Computed values

| formula | space group | functional | result | measured |
|---|---|---|---|---|
| Ti$_{3}$O$_{5}$ | P2/c, monoclinic | r²SCAN+U shifted to the HSE06 gap | refractive index at long wavelengths 2.49; electronic permittivity 6.19; refractive index at 589 nm 2.87; birefringence at long wavelengths 0.189; birefringence at 589 nm 0.257; onset of direct absorption at 1 per μm 1.77 eV | Ti3O5 (C2/m): refractive index 2.32 (at 589 nm, greatest principal value) |
| ZnMnSnO4 | Imma | r²SCAN+U shifted to the HSE06 gap | refractive index at long wavelengths 1.98; electronic permittivity 3.92; refractive index at 589 nm 2.03; birefringence at long wavelengths 0.039; birefringence at 589 nm 0.053; onset of direct absorption at 1 per μm 2.47 eV | - |
| LiBaAuS2 | P2/c | r²SCAN+rVV10 shifted to the HSE06 gap | refractive index at long wavelengths 2.34; electronic permittivity 5.45; refractive index at 589 nm 2.48; birefringence at long wavelengths 0.203; birefringence at 589 nm 0.252; Abbe number 12 | - |
| Ba2CaAl2As4 | C2/m | r²SCAN+rVV10 shifted to the HSE06 gap | refractive index at long wavelengths 3.03; electronic permittivity 9.18; refractive index at 589 nm 3.64; birefringence at long wavelengths 0.096; birefringence at 589 nm 0.637; onset of direct absorption at 1 per μm 1.34 eV | - |
| Zn$_{4}$(C$_{2}$O$_{4}$)(PO$_{4}$)$_{2}$·2H$_{2}$O | P2$_{1}$/c, monoclinic | r²SCAN+rVV10 shifted to the HSE06 gap | refractive index at long wavelengths 1.67; electronic permittivity 2.78; refractive index at 589 nm 1.68; birefringence at long wavelengths 0.082; birefringence at 589 nm 0.087; Abbe number 65 | - |
| V$_{3}$O$_{5}$F | P$\bar{1}$, triclinic | r²SCAN+U shifted to the HSE06 gap | refractive index at long wavelengths 2.96; electronic permittivity 8.76; refractive index at 589 nm 2.48; birefringence at long wavelengths 0.825; birefringence at 589 nm 0.624; onset of direct absorption at 1 per μm 1.15 eV | - |
| CuNi$_{2}$TeO$_{6}$ | P1, triclinic | r²SCAN+U shifted to the HSE06 gap | refractive index at long wavelengths 2.08; electronic permittivity 4.33; refractive index at 589 nm 2.16; birefringence at long wavelengths 0.098; birefringence at 589 nm 0.124; Abbe number 15 | - |
| K7SrY2B15O30 | R32 | r²SCAN shifted to the HSE06 gap | refractive index at long wavelengths 1.54; electronic permittivity 2.36; refractive index at 589 nm 1.55; birefringence at long wavelengths 0.004; birefringence at 589 nm 0.004; Abbe number 71 | - |
| KPuH$_{2}$Br$_{8}$ | P$\bar{1}$, triclinic | r²SCAN+rVV10 shifted to the HSE06 gap | refractive index at long wavelengths 2.03; electronic permittivity 4.11; refractive index at 589 nm 2.07; birefringence at long wavelengths 0.068; birefringence at 589 nm 0.532; onset of direct absorption at 1 per μm 1.74 eV | - |
| C10H10Cd2N4O10 | P21/c | r²SCAN+rVV10 shifted to the HSE06 gap | refractive index at long wavelengths 1.73; electronic permittivity 2.98; refractive index at 589 nm 1.76; birefringence at long wavelengths 0.245; birefringence at 589 nm 0.271; Abbe number 33 | - |
| CaBiO2At | I4mm | r²SCAN shifted to the HSE06 gap | refractive index at long wavelengths 2.38; electronic permittivity 5.65; refractive index at 589 nm 2.58; birefringence at long wavelengths 0.171; birefringence at 589 nm 0.277; onset of direct absorption at 1 per μm 2.34 eV | - |
| Rb$_{2}$CuCl$_{4}$ | Cmce, orthorhombic | r²SCAN+rVV10 shifted to the HSE06 gap | refractive index at long wavelengths 1.80; electronic permittivity 3.24; refractive index at 589 nm 1.92; birefringence at long wavelengths 0.110; birefringence at 589 nm 0.220; onset of direct absorption at 1 per μm 3.05 eV | - |